According to rev-vdW-DF2, cyclo-CH₂CH₂CH₂CH₂CH₂CH₂CH₂CH adsorbed on Ir(211) has a shortest interfacial C–Ir bond, adsorbate C to surface Ir of 2.09 Å, a shortest interfacial H–Ir bond, adsorbate H to surface Ir of 1.86 Å, a longest carbon-hydrogen bond length in the adsorbate of 1.21 Å and a longest carbon-carbon bond length in the adsorbate of 1.55 Å. According to LDA, tetragonal (P42/nmc) HfO₂ co-doped with 12.5 at.% Gd and 12.5 at.% Nb (cation basis) (0 GPa, Hf₂₄Gd₄Nb₄O₆₄ quasirandom supercell, single configuration) (remark: the same calculation in r2SCAN+rVV10 missed its lab check) has an energy relative to the polar orthorhombic Pca2_1 phase of -2.5 meV per formula unit. At the HSE06-D3(BJ)//r2SCAN+rVV10 level, the reaction Zn* + GaCl3(g) → [1 Ga in Zn's place, with 1 Cl adsorbed]* + ZnCl2(g) at a top Zn atom (originally bonded to 3 O) on bare wz-ZnO(10-10) (in-plane supercell area: 1.34 nm2) (remark: not checked against measurements) shows a ΔE_conv of -1.46 eV. At the HSE06 (relaxed in HSE06) level, oxygen vacancy (V_O) in amorphous indium zinc oxide with In:Zn = 1:2 (156-atom supercell, sample 2) (remark: a learned potential made the glass; not checked against measurements; the RPA puts such levels lower in energy; corrected for the glass's own relaxation) shows a +2/0 transition level depth below the conduction band edge, from the global-minimum site of each charge state of -0.34 eV. According to ωB97M-V//r2SCAN+rVV10, the reaction Ru(acac)2(CO)2 → Ru(acac)2(CO)* + CO (Ru(acac)2(CO)2 = bis(acetylacetonato)dicarbonylruthenium) at a full inhibitor layer of (dimethylamino)trimethylsilane (bound by SiMe3(NMe2) + H* → SiC3H9* + C2H7N; 0.7 per nm²) on methylated amorphous SiO2 (a model of SiOCH), with 2.8 Si-CH3 and 1.4 OH per nm² (1.45 nm² cell) (remark: not checked against measurements; one patch of a glass that a learned potential made; the slab may have a lower form) has a ΔE‡ relative to the separated reactants of 0.69 eV, an activation energy from the adsorbed state of 1.74 eV, a shift of the transition-state energy by the inhibitor, inhibited less uninhibited surface, each at its best site of 0.42 eV, a ΔE_rxn (separated reactants → adsorbed products) of 0.45 eV and a ΔE_rxn (separated reactants → separated products) of 0.70 eV. At the r2SCAN+rVV10//rev-vdW-DF2 level, the decomposition of adsorbed SiI₃CH₃ to adsorbed SiI₂CH₃ and adsorbed I on the silicon-terminated (10-11) face of hexagonal MoSi₂ (remark: not checked against measurements; the surface itself rearranges) shows a reaction energy with each species adsorbed separately of -1.50 eV. According to LAK on r2SCAN geometries, a Ga atom (bonded to 4 O; 3.80 Å from the defect) at interstitial H (charge -1; as a hydroxyl; nearest metals Zn at 2.5 Å, In at 2.5 Å, In at 2.6 Å, Zn at 2.6 Å and In at 3.6 Å) in InGaZnO₄ (amorphous, low density, 5.24 g/cm³) (remark: such values missed their lab check; a learned potential made the glass; metals trap two of the electrons, and in HSE06 such forms are almost never as stable as charge +1; includes a lasting rearrangement of the glass) has a gallium-71 quadrupolar coupling C_Q of 14.8 MHz. According to r2SCAN + harmonic transition-state theory, host Zn-O bond close to the interface of an amorphous HfO₂ film on amorphous InGaZnO₄ (0.4 Å into the amorphous HfO2 from interface 1, total charge 0, reaction: Zn-O + H2 → Zn-H + H-O) (remark: one path at one site in one model; the products have a lower arrangement; only H's modes are counted; no tunnelling; not checked against measurements) has a k_H/k_D for the reverse reaction at 125 °C of 4.0 and a k_H/k_D for the reverse reaction at 400 °C of 2.5. According to ωB97M-V/SMD//B3LYP-D4, SiH-Si bond cleavage on model Si(100) (under the dimer of a Si9 cage, H caps, etchant: HF₂⁻, solvent: water) (3 more waters included explicitly, 1 mol dm⁻³ etchant, proceeds directly with no adduct) (remark: this method missed its lab check; a lower path may exist) has a ΔE‡_elec(gas) contribution to ΔG‡ (25 °C) of -24.3 kJ/mol, a continuum solvation term of the activation Gibbs energy ΔG‡ at 25 °C of 80.9 kJ/mol, a zero-point component ΔE_ZPE of the Gibbs activation energy at 25 °C of 2.0 kJ/mol, a thermal enthalpy correction to ΔG‡ (excluding ZPE) at 25 °C of 4.3 kJ/mol and an entropic barrier −TΔS‡ at 25 °C of 45.3 kJ/mol. At the ωB97X-D3(BJ) level, gaseous Cu(hfac) (name: (hexafluoroacetylacetonato)copper) shows a distance between the central Cu atom and a coordinating O atom of 1.938 Å and a θ(O–Cu–O) of 106 deg. According to r2SCAN+rVV10//rev-vdW-DF2, CH₂C(CH₂)NCHC adsorbed on Ni-terminated δ-Ni₂Si(100) (axes b < a < c) (remark: the same calculation in rev-vdW-DF2 missed its lab check; the surface itself rearranges) has an energy of formation from CH₄(g), NH₃(g) and H₂(g) of 6.76 eV. At the rev-vdW-DF2 level, the reaction Rh(MeCp)* + O* → Rh(cyclo[C(CH2)CHCHCHCH])* + OH* on Rh(111) (remark: this method puts whole depositions too far uphill) shows a reaction energy with each species adsorbed separately of 0.04 eV. At the r²SCAN level, interstitial O in amorphous Ga-Zn oxide (Ga:Zn = 5:1) (at a site where it rests at charge 0 as a peroxide ion, with O bonded to Ga at 1.94 Å, Ga at 2.27 Å, and O bonded to Ga at 1.92 Å, Zn at 2.25 Å, Ga at 2.32 Å, Fermi level at the conduction band minimum, against ½O2) (remark: a learned potential made the glass; not checked against measurements, and a related check on crystals missed; a single hole may be bound too weakly; one site in one model) shows a defect formation energy, q = -1 of -0.56 eV. According to RPBE//rev-vdW-DF2, the reaction Mo(acac)3(g) + 3/4 (CH3)3CNH2(g) → Mo(s) + 3/4 CH3CN(g) + 27/4 C2H4(g) + 3 CO2(g) (acac: acetylacetonate) (remark: this method missed its lab check, putting depositions too far uphill) has an electronic energy change of the reaction, ΔE of 4.23 eV, a Gibbs free energy of reaction at 200 °C and 1 bar partial pressure of each gas of -2.95 eV, a Gibbs free energy of reaction at 300 °C and 1 bar partial pressure of each gas of -4.30 eV and a Gibbs free energy of reaction at 400 °C and 1 bar partial pressure of each gas of -5.64 eV. According to transition-state theory on r2SCAN+rVV10, the reaction MoCl5 → MoCl4* + Cl* at a full inhibitor layer of (dimethylamino)trimethylsilane (bound by SiMe3(NMe2) + H* → SiC3H9* + C2H7N; 2.7 per nm²), less one molecule per cell, on a-WO₃ surface (4.1 OH nm⁻²) representing the native oxide of tungsten (1.46 nm² supercell, gas pressure 10 Pa) (remark: not checked against measurements; from a constrained structure, not a true saddle; one patch of a glass that a learned potential made; the product can fall back, so it assumes a further step that takes 1 s; with estimated vibrations) has a log10(net TOF / s⁻¹) at 250 °C, without competing reactions of -4.3, a log10(net TOF / s⁻¹) at 400 °C, without competing reactions of -6.4 and a log10(net TOF / s⁻¹) at 550 °C, without competing reactions of -7.6. At the DD-r2SCAN level, a silicon dopant on a germanium site in rutile germanium(IV) oxide (most stable geometry for each charge state) (remark: not checked against measurements) shows an algebraically smallest eigenvalue of P_ij, the elastic dipole tensor, in the 0 charge state (positive if the crystal expands) of -10.6 eV, an intermediate eigenvalue of the elastic dipole tensor in charge state 0 (positive for lattice expansion) of -7.6 eV and a maximum eigenvalue of the elastic dipole tensor P_ij for q = 0 (positive = expansive) of -6.2 eV. According to r²SCAN, an O atom (bonded to 2 In and 2 Zn; 3.41 Å from the defect) at an O vacancy (charge +2; the missing O was bonded to 3 In and 1 Zn; nearest metals In at 2.0 Å, In at 2.2 Å, In at 2.6 Å, Zn at 2.8 Å and Zn at 2.9 Å) in a-InZnO (In:Zn = 1:3) (remark: such values missed their lab check; a learned potential made the glass; includes a lasting rearrangement of the glass) has a C_Q (e²qQ/h) of ¹⁷O of 3.47 MHz and a η_Q of 0.70. According to one-shot HSE06 on r2SCAN+rVV10 orbitals and geometries, an unsupported 6-cation-layer (100) slab cleaved from ferroelectric o-HfO₂ (Pca21) (polarization along c, H₂O adsorbed on both sides, 4 per side per 25 Å² surface cell) (remark: not checked against measurements) has an E_form from bulk monoclinic P21/c and free molecular H₂O at 0 K of -117.2 meV per cation and a bulk energy difference ΔE, parent phase minus monoclinic (P21/c) phase of 71.9 meV per cation. At the r²SCAN level, an O atom (bonded to 3 In and 1 Zn; 3.89 Å from the defect) at an O vacancy (charge +2; the missing O was bonded to 3 In and 1 Zn; nearest metals In at 2.5 Å, In at 2.5 Å, In at 2.6 Å, Zn at 2.7 Å and In at 3.3 Å) in amorphous In-Ga-Zn oxide (In:Ga:Zn = 10:1:1) (remark: not checked against measurements; a learned potential made the glass; without the cell's charged background, about 0.2 eV higher per unit of positive charge; with the core hole its sign may differ) shows an O 1s binding energy shift in the initial-state approximation, relative to the O mean in the pristine film of -0.21 eV and an initial-state oxygen 1s core-electron binding energy minus that of the same atom without the defect of 0.10 eV. According to ωB97M-V//ωB97X-D3(BJ), gaseous Mg(OAc) (name: (acetato)magnesium) (remark: not checked against measurements) has a first vertical ionization energy of 6.77 eV, an IE_ad of 6.62 eV, an electron affinity (vertical) of 0.83 eV, an adiabatic electron affinity (AEA) of 1.00 eV and a negative-ion vertical detachment energy of 1.15 eV. At the r²SCAN level, a Zn atom (bonded to 4 O at 1.94 to 2.18 Å) in a-GaZnO (Ga:Zn = 1:1) (quenched structure 2, no defects) (remark: such values missed their lab check; a learned potential made the glass) shows a ⁶⁷Zn NMR quadrupolar coupling parameter C_Q of 24.9 MHz and a η_Q of 0.51. At the LDA level, germanium-doped Hf₀.₅Zr₀.₅O₂, monoclinic P21/c polymorph, 25% cation-site doping (0 GPa, Hf₁₂Zr₁₂Ge₈O₆₄ quasirandom supercell, single configuration) (remark: not checked against measurements; the monoclinic phase is strongly distorted) shows a shortest axis of the pseudocubic unit cell of 4.978 Å, a b_pc (a_pc ≤ b_pc ≤ c_pc) of 4.984 Å and a longest pseudocubic lattice constant of 5.291 Å. According to rev-vdW-DF2//r2SCAN+rVV10, the reaction Ga (adatom) + Ge (top layer) → Ga (top layer) + Ge (adatom) (incorporation of an adatom) on bare Ge(001)-2×1 surface (2.56 nm² simulation cell) (remark: not checked against measurements) has an energy change on incorporation (negative if favorable) of 0.07 eV. At the DD-RSH-CAM level, a manganese dopant on a titanium site in rutile titanium(IV) oxide [P4₂/mnm] (remark: this charge state isn't settled) shows a Mn–O nearest-neighbour bond length for charge -1 of 1.95 Å, an off-center displacement of Mn (charge state -1) of 0.00 Å, a Mn–O nearest-neighbour bond length for charge -2 of 2.10 Å, an off-center displacement of Mn (charge state -2) of 0.00 Å, a Mn–O nearest-neighbour bond length for charge -3 of 2.12 Å and an off-center displacement of Mn (charge state -3) of 0.00 Å. At the optB88-vdW//r2SCAN+rVV10 level, the reaction BuCCH → C6H10* (in which the surface's Si-N bond parts; BuCCH = 1-hexyne) on amorphous Si₃N₄ with 4.3×10¹⁴ cm⁻² NH₂ and 4.3×10¹⁴ cm⁻² NH (1.16 nm² periodic slab model) (remark: r2SCAN+rVV10 missed its lab check on barriers; its edge-sharing tetrahedra may be unusually reactive; one patch of a glass that a learned potential made; the slab has a lower form) shows an activation energy from the adsorbed state of 2.29 eV and a ΔE‡ relative to the separated reactants of 1.42 eV. According to scalar-relativistic r2SCAN, a pair of neutral Mn and Pd atoms in vacuum (sign convention: + for a positive Pd end, state: lowest found) has an electric dipole moment at an internuclear distance of 0.6 Å of -1.79 D, an electric dipole moment at an internuclear distance of 0.7 Å of -1.38 D, an electric dipole moment at an internuclear distance of 0.8 Å of -1.41 D, an electric dipole moment at an internuclear distance of 0.9 Å of -1.44 D, an electric dipole moment at an internuclear distance of 1 Å of -1.44 D and an electric dipole moment at an internuclear distance of 1.1 Å of 0.18 D. At the rev-vdW-DF2//r2SCAN+rVV10 level, the reaction O-H* + RuO4 → O-RuO3(OH)* on amorphous Si₂N₂O functionalized with NH₂ at 1.7/nm², OH at 3.4/nm² and NH at 3.4/nm² (1.18 nm² periodic slab model) (remark: r2SCAN+rVV10 missed its lab check on barriers; an electron probably moves on adsorption; its edge-sharing tetrahedra may be unusually reactive; one patch of a glass that a learned potential made; the slab has a lower form) shows an activation energy from the adsorbed state of 1.01 eV. At the rev-vdW-DF2 level, H loss from adsorbed MoO(NH₂)(OH) to give MoO₂(NH₂)* and H* on β-Mo₂N(001) with Mo/N termination shows an O-H separation at the saddle point for the dissociating bond of 1.30 Å, a ν_imag of the transition state (magnitude, slab frozen) of 1381 cm⁻¹, a Q_ads^TS (Bader, net) of -0.66 e and a change in forward activation energy on including zero-point energy of -0.14 eV. According to HSE06, a defect pair of a carbon dopant on an oxygen site and an aluminum dopant on a hafnium site in hafnium zirconate (HfZrO₄) [Pc] (atomically ordered alloy, global-minimum geometry for each charge state q) (remark: the supercell may bias an open shell's anisotropy; not checked against measurements) has a (+3/0) charge transition level above the VBM at -1.5% hydrostatic volume change of 3.452 eV, a (+3/0) charge transition level above the VBM at +1.5% hydrostatic volume change of 3.457 eV, a defect level E(+3/0) − E_v, (001) biaxial strain of -2% of 3.377 eV, a (+3/0) charge transition level above the VBM at -1% strain under uniaxial stress along [100] of 3.414 eV and a (+3/0) charge transition level above the VBM at +1% strain under uniaxial stress along [100] of 3.487 eV. According to r²SCAN, an O atom (neighbours Zn at 1.93 Å (which has 4 O), Zn at 1.93 Å (4 O), Zn at 1.94 Å (3 O); 2.42 Å from the defect) at interstitial H (charge 0; as H on metal; nearest metals Zn at 1.8 Å, Zn at 1.8 Å, Ga at 3.1 Å, In at 3.1 Å and Zn at 3.2 Å) in amorphous In-Ga-Zn-O (In:Ga:Zn = 1:1:4) (remark: a learned potential made the glass; the structure isn't a minimum in HSE06; this form is never the stable one in HSE06) has a ¹⁷O isotropic hfcc of -38.7 MHz, a smallest-magnitude principal component of the oxygen-17 hyperfine interaction of -11.6 MHz, an oxygen-17 principal hyperfine parameter A of intermediate magnitude of -11.8 MHz and a ¹⁷O hyperfine coupling A_zz (largest-magnitude principal value) of -92.7 MHz. According to LAK on r2SCAN geometries, an O atom (bonded to 2 In and 2 Zn; to 3 In and 1 Zn without the defect; 2.55 Å from the defect) at interstitial H (charge -1; as H on metal; nearest metals In at 1.8 Å, In at 2.1 Å, Zn at 2.6 Å, Ga at 3.1 Å and In at 3.2 Å) in amorphous In-Ga-Zn oxide (In:Ga:Zn = 3:1:2) (remark: such values missed their lab check; a learned potential made the glass; usually not the lowest form at this charge) has a C_Q (e²qQ/h) of ¹⁷O of -3.27 MHz. At the r²SCAN level, the •C≡Si3 defect near the SiO₂/4H-SiC(11-20) interface (0.9 Å into the 4H-SiC from interface 2, Fermi level at the VBM of 4H-SiC, against H2 molecules) (remark: one site in one model; a lower electronic state wasn't relaxed; not checked against measurements) shows an E_f from the H-passivated site, q = +1 of 2.04 eV.